formula, symmetry, method, remark, result, expt.
C9H10ClNO, P-1, r2SCAN+rVV10 shifted to the HSE06 gap, -, RI at 589 nm (vibration direction 12° from b) 1.55; refractive index at 589 nm for light polarized almost perpendicular to the bc plane 2.01; real part of the refractive index for E ∥ c at 589 nm 2.21, -
HfZn4, "Imma, No. 74", r²SCAN, -, average Hf Bader charge 1.38 e; average Zn Bader charge -0.35 e, -
perovskite BaZrS3, "Pnma, No. 62", r2SCAN+rVV10, -, second-order elastic constant C11 118 GPa; second-order elastic constant C12 45.2 GPa; second-order elastic constant C13 65.2 GPa; second-order elastic constant C22 143 GPa; second-order elastic constant C23 58.0 GPa; second-order elastic constant C33 109 GPa, -
Ce2Fe12Co5, R-3m, r²SCAN, -, magnetic moment per atom 2.0 μB/atom, -
Ca2RuInN, "P4/mmm, No. 123", r²SCAN, -, EFG V_zz (Ca) 3.37 ×10²¹ V/m²; asymmetry parameter η of the Ca EFG tensor 0.94; unsigned quadrupole coupling constant (QCC) of Ca 3.33 MHz; highest pure quadrupole resonance frequency of calcium 0.645 MHz; EFG V_zz (Ru) -14.6 ×10²¹ V/m²; asymmetry parameter η of the Ru EFG tensor 0.00, -
Ca2Ir3Ge5, "Ibam, No. 72", r²SCAN, -, mean imaginary part of the interband dielectric function from 800 to 2500 nm 27, -
Na2UPuN4, "P2/m, No. 10", HSE, -, calculated E_g (direct) 1.91 eV, -
MgCrV(PO4)2F2, P-1, r2SCAN+U shifted to the HSE06 gap, -, refractive index at 589 nm in a direction 59° from the a axis 1.67; refractive index at 589 nm in a direction 31° from the a axis 1.73; RI at 589 nm (vibration direction 15° from b) 1.81, -
ScHf2In3, "P4/mmm, No. 123", r²SCAN, -, shortest Hf–In distance 3.11 angstrom; nearest-neighbour In–In distance 3.12 angstrom; nearest-neighbour Sc–Sc distance 3.12 angstrom, -
Y5GeAs4, "I4/m, No. 87", r²SCAN, -, cell volume per atom 25 Å^3/atom, -
Sr3Ir2In3, "C2/m, No. 12", r²SCAN, -, E_f -0.5 eV per atom, -
AcI2Br, Cmcm, r2SCAN+rVV10, -, average Ac Bader charge 2.08 e; average I Bader charge -0.68 e; average Br Bader charge -0.73 e, -
SrAg2MnCl6, "R-3, No. 148", r2SCAN+U+rVV10, -, conduction-band effective mass parallel to the ab plane 0.39 m₀; effective electron mass in the c direction 0.44 m₀, -
SrPt3In3, "Pmmn, No. 59", r²SCAN, -, 400–700 nm absorption cross section per volume of a sphere in water in the small-particle limit 26 μm²/μm³; 700–1350 nm absorption cross section per volume of a sphere in water in the small-particle limit 4.1 μm²/μm³, -
Ca2Pt3AgGe4, "P-4m2, No. 115", r²SCAN, -, interband ε_2 at 0.5 eV 84; interband ε_2 at 0.75 eV 54; interband ε_2 at 1 eV 35; interband ε_2 at 1.25 eV 23; interband ε_2 at 1.5 eV 19; interband ε_2 at 2 eV 12, -
BaCoRhGe2, I-4m2, r²SCAN, -, "plasma frequency 2.67 eV; r.m.s. Fermi speed 4.75 ×10⁵ m/s; ρ_0λ product 34.1 ×10⁻¹⁶ Ω m²; ω_p,min 2.41 eV; largest principal plasma frequency 3.13 eV; resistivity scaling figure of merit ρλ for the best axis 28.6 ×10⁻¹⁶ Ω m²", -
BaSrCu2S2F2, "P4mm, No. 99", r²SCAN, -, m_e* 0.53 m₀, -
IrPd3Ge2, "Ibam, No. 72", r²SCAN, -, Ir-5d N(E_F) per eV per Ir atom 0.46; Pd-4d N(E_F) per eV per Pd atom 0.27; Ge-4s N(E_F) per eV per Ge atom 0.090; Ge-4p N(E_F) per eV per Ge atom 0.25, -
Ni, "Fm-3m, No. 225", r²SCAN, -, unscreened plasma energy of the conduction electrons 7.80 eV; lowest plasmon energy 5.11 eV; −Re(ε)/Im(ε) at a wavelength of 633 nm 0.58; solar absorptance of an opaque sample 26 %; visible light transmission (VLT) through a 10 nm film 17 %; mean imaginary part of the interband dielectric function from 800 to 2500 nm 29, plasma energy = 4.9 eV
Sc2PdPt, "Fm-3m, No. 225", r²SCAN, -, E_f -1.1 eV per atom, -
Zr2CrNiIr2Al2, "P-4m2, No. 115", r²SCAN, -, colour parameter L* 74; a* value 2; CIELAB yellow-blue coordinate b* 2; C* 3, -
SrCaYBiO6, "P222, No. 16", r²SCAN, -, EFG V_zz (Y) 1.16 ×10²¹ V/m²; asymmetry parameter η of the Y EFG tensor 0.58; EFG V_zz (Bi) 2.59 ×10²¹ V/m²; asymmetry parameter η of the Bi EFG tensor 0.39; unsigned quadrupole coupling constant (QCC) of Bi 26.4 MHz; highest pure quadrupole resonance frequency of bismuth 4.35 MHz, -
La2YRh4As3, "P-4m2, No. 115", r²SCAN, -, 400–700 nm absorption cross section per volume of a sphere in water in the small-particle limit 11 μm²/μm³; 700–1350 nm absorption cross section per volume of a sphere in water in the small-particle limit 4.5 μm²/μm³, -
SrCaMnNbO6, "I-4m2, No. 119", r2SCAN+U, "Some of its fitted couplings may be false, so none of these values can be relied on", Curie-Weiss temperature θ_CW -71 K, -
Ba2MgGa, "R3m, No. 160", r2SCAN+rVV10, -, average volume of barium atoms by Bader partitioning 48.2 Å³; average volume of magnesium atoms by Bader partitioning 18.9 Å³; average volume of gallium atoms by Bader partitioning 55.7 Å³, -
Cu2Au8Sn, "C2/m, No. 12", r²SCAN, -, R(450 nm) 57 %; R(550 nm) 63 %; R(633 nm) 75 %; R(650 nm) 76 %, -
VRhIr2, Amm2, r²SCAN, -, EFG V_zz (Rh) -3.55 ×10²¹ V/m²; asymmetry parameter η of the Rh EFG tensor 0.62, -
Rb6AuBr3Cl2, "C2/m, No. 12", r2SCAN+rVV10, -, average volume of rubidium atoms by Bader partitioning 29.3 Å³; average volume of gold atoms by Bader partitioning 50.7 Å³; average volume of bromine atoms by Bader partitioning 48.3 Å³; average volume of chlorine atoms by Bader partitioning 41.3 Å³, -
CaCuO2, "P2_1/c, No. 14", r²SCAN, -, m_h* (6° from c) 1.9 m₀; hole mass along the b-axis 2.4 m₀; hole effective mass at 6° from the normal to the bc plane 21 m₀, -
La3PtTe2, I4/mmm, r2SCAN+rVV10, -, EFG V_zz (Te) -2.72 ×10²¹ V/m²; asymmetry parameter η of the Te EFG tensor 0.00, -
Am(CN2)Cl, "P2_1/m, No. 11", r²SCAN, -, effective valence band density of states (300 K) 8.3e+19 cm⁻³; splitting between the top valence band and the next same-spin band 0.13 eV; energy offset to the valence-band maximum of the other spin channel 1.08 eV, -
LiCuTe, "P4/nmm, No. 129", r2SCAN shifted to the HSE06 gap, -, refractive index perpendicular to the c axis at 589 nm 3.31; real part of the refractive index for E ∥ c at 589 nm 3.27, -